Computed values

HSE06 hybrid DFT run on wurtzite BN (10-10) surface, 4.4 Å thick finished: computed energy gap = 5.52 eV [measured: bulk BN (hexagonal, P63/mmc): band gap 5.97 eV (single crystal)]